First-principles data

| crystal | space group | theory | result |
|---|---|---|---|
| orthorhombic mercury(II) bromide iodide | No. 36 | r²SCAN+rVV10 | field gradient Vzz (I) 68.5 ×10²¹ V/m²; field gradient's asymmetry (I) 0.05; quadrupole coupling size (I) 1139 MHz; highest NQR line (I) 342 MHz; field gradient Vzz (Br) 42.5 ×10²¹ V/m²; field gradient's asymmetry (Br) 0.06 |
| AgIn5Se8 | C2 | r²SCAN+rVV10 | field gradient Vzz (Ag) 1.60 ×10²¹ V/m²; field gradient's asymmetry (Ag) 0.21 |
| TlUWO6 | Imma | r²SCAN+U | field gradient Vzz (Tl) -13.0 ×10²¹ V/m²; field gradient's asymmetry (Tl) 0.25; field gradient Vzz (W) 7.29 ×10²¹ V/m²; field gradient's asymmetry (W) 0.42 |
| orthorhombic Mg5In6Al | No. 71 | DFT (r2SCAN) | field gradient Vzz (Al) 0.53 ×10²¹ V/m²; field gradient's asymmetry (Al) 0.50; quadrupole coupling size (Al) 1.89 MHz; highest NQR line (Al) 0.543 MHz |
| monoclinic RbReO3S | No. 14 | DFT (r2SCAN) | field gradient Vzz (Rb) -3.00 ×10²¹ V/m²; field gradient's asymmetry (Rb) 0.70; quadrupole coupling size (Rb) 9.69 MHz; highest NQR line (Rb) 5.22 MHz; field gradient Vzz (Re) -2.49 ×10²¹ V/m²; field gradient's asymmetry (Re) 0.90 |
| tetragonal ZrAu2Al2 | No. 129 | DFT (r2SCAN) | field gradient Vzz (Zr) 5.99 ×10²¹ V/m²; field gradient's asymmetry (Zr) 0.00; quadrupole coupling size (Zr) 25.5 MHz; highest NQR line (Zr) 7.64 MHz |
| LiTlRuBr6 | P312 | r²SCAN+rVV10 | field gradient Vzz (Li) 0.016 ×10²¹ V/m²; field gradient's asymmetry (Li) 0.00; quadrupole coupling size (Li) 0.016 MHz; highest NQR line (Li) 0.008 MHz; field gradient Vzz (Tl) -4.06 ×10²¹ V/m²; field gradient's asymmetry (Tl) 0.00 |
| monoclinic Ni3TeSe | No. 11 | DFT (r2SCAN) | field gradient Vzz (Te) -10.9 ×10²¹ V/m²; field gradient's asymmetry (Te) 0.72; field gradient Vzz (Se) -2.09 ×10²¹ V/m²; field gradient's asymmetry (Se) 0.20 |
| La3PbC | Pm-3m | DFT (r2SCAN) | field gradient Vzz (La) -36.2 ×10²¹ V/m²; field gradient's asymmetry (La) 0.00; quadrupole coupling size (La) 180 MHz; highest NQR line (La) 38.6 MHz; field gradient Vzz (Pb) 0.00 ×10²¹ V/m²; field gradient Vzz (C) 0.00 ×10²¹ V/m² |
| orthorhombic Tl2AgMnBr5 | No. 36 | r²SCAN+U+rVV10 | field gradient Vzz (Ag) 8.69 ×10²¹ V/m²; field gradient's asymmetry (Ag) 0.73; field gradient Vzz (Mn) 1.19 ×10²¹ V/m²; field gradient's asymmetry (Mn) 0.26; quadrupole coupling size (Mn) 9.51 MHz; highest NQR line (Mn) 2.81 MHz |
| NaZnMoO4(OH) | Pnma | DFT (r2SCAN) | field gradient Vzz (H) 3.66 ×10²¹ V/m²; field gradient's asymmetry (H) 0.04; quadrupole coupling size (H) 0.253 MHz; highest NQR line (H) 0.192 MHz |
| orthorhombic Hg2MoO3(SeO3) | No. 57 | DFT (r2SCAN) | field gradient Vzz (Mo) 4.48 ×10²¹ V/m²; field gradient's asymmetry (Mo) 0.26; quadrupole coupling size (Mo) 2.39 MHz; highest NQR line (Mo) 0.706 MHz; field gradient Vzz (Se) -34.9 ×10²¹ V/m²; field gradient's asymmetry (Se) 0.06 |
| BaRh5As3 | Cmcm | DFT (r2SCAN) | field gradient Vzz (Ba) 6.21 ×10²¹ V/m²; field gradient's asymmetry (Ba) 0.40; quadrupole coupling size (Ba) 35.4 MHz; highest NQR line (Ba) 18.2 MHz |
| rhombohedral Tl2SrGeI6 | No. 146 | r²SCAN+rVV10 | field gradient Vzz (Sr) 1.07 ×10²¹ V/m²; field gradient's asymmetry (Sr) 0.00; quadrupole coupling size (Sr) 7.93 MHz; highest NQR line (Sr) 1.32 MHz; field gradient Vzz (Ge) 0.063 ×10²¹ V/m²; field gradient's asymmetry (Ge) 0.00 |
| tetragonal Ta4NbRh5 | No. 123 | DFT (r2SCAN) | field gradient Vzz (Nb) -1.36 ×10²¹ V/m²; field gradient's asymmetry (Nb) 0.00; quadrupole coupling size (Nb) 10.5 MHz; highest NQR line (Nb) 1.75 MHz |
| monoclinic SrV6O11 | No. 9 | r²SCAN+U | field gradient Vzz (Sr) -6.00 ×10²¹ V/m²; field gradient's asymmetry (Sr) 0.14; quadrupole coupling size (Sr) 44.3 MHz; highest NQR line (Sr) 7.37 MHz |